crystal & space group & case & functional & remark & theoretical bandgap energy [eV] & expt. \\
\hline
ZnCu$_{2}$Zr & Fm$\bar{3}$m, no. 225 & (110) facet, 10.8 Å film & LDA & - & 0.00 & - \\
Zr8Au & I4/mmm & (001) surface, 8.4 Å film & HISS & - & 0.00 & - \\
V$_{3}$PO$_{7}$ & R3m, no. 160 & (11$\bar{2}$0) facet, 8.0 Å film & PBEsol & - & 0.00 & - \\
BiInAg & F$\bar{4}$3m, no. 216 & (110) facet, 4.8 Å film & HSE06 & - & 0.00 & - \\
Pb$_{5}$InCu$_{4}$Ti$_{6}$ & Amm2, no. 38 & - & HSE06 & - & 0.00 & - \\
MnGaB & Cmmm & (100) surface, 8.4 Å film & HSE06 & - & 0.00 & - \\
SnSi$_{3}$ & Pmmn, no. 59 & (100) facet, 12.1 Å film, hydrogen-capped & HSE06 & - & 1.62 & - \\
Y$_{3}$Sb$_{2}$Te & - & (10$\bar{1}$0)-oriented slab, about 11 Å thick ({211} on the underlying cubic axes), with Sc for the outermost Y & HISS & - & 0.00 & - \\
Fe$_{2}$CsSe$_{3}$ & Cmcm, no. 63 & - & HISS & - & 0.00 & - \\
LiNbO2 & R3m & (11-20) surface, 8.7 Å film & HISS+SOC & - & 1.15 & - \\
CrTiHf$_{2}$C$_{4}$ & C2/m, no. 12 & - & PBEsol & - & 0.00 & - \\
Mg$_{2}$CaBa$_{3}$ & P4/mmm, no. 123 & - & HSE06 & - & 0.00 & - \\
WV$_{2}$ & - & (10$\bar{1}$0)-oriented slab, about 11 Å thick ({211} on the underlying cubic axes), with Cr for the outermost V & PBEsol & - & 0.00 & - \\
HgYb & Pm$\bar{3}$m, no. 221 & (110) facet, 13.0 Å film & HSE06 & - & 0.00 & - \\
PdTaF6 & C2/m & sheet, 2 layers & LDA & - & 0.00 & - \\
ZrTi3B2 & Cm & - & HISS & - & 0.00 & - \\
In$_{5}$Ge & Cmmm, no. 65 & (010) facet, 8.2 Å film & HSE03 & - & 0.00 & - \\
RbCs$_{3}$Br$_{4}$F$_{4}$ & Amm2, no. 38 & - & HSE06 & - & 3.90 & - \\
Mn$_{2}$La$_{3}$N$_{5}$ & Immm, no. 71 & (100) facet, 3.6 Å film & PBEsol+DMFT & not the ground state & 0.39 & - \\
Ag$_{2}$N$_{2}$C$_{2}$SO & Pm, no. 6 & - & LDA & - & 1.84 & - \\
Ga$_{3}$AgPt$_{4}$La$_{2}$ & P$\bar{4}$m2, no. 115 & - & HISS & - & 0.00 & - \\
Ti$_{3}$Te$_{4}$ & C2/m, no. 12 & (110) facet, 10.7 Å film & LDA & - & 0.00 & - \\
PtK$_{2}$RbO$_{4}$ & I$\bar{4}$m2, no. 119 & (100) facet, 15.8 Å film & WC & - & 0.00 & - \\
Tl$_{2}$Pd & I4/mcm, no. 140 & - & HSEsol+SOC & - & 0.00 & band gap 0 eV (C16, a metal, no gap) \\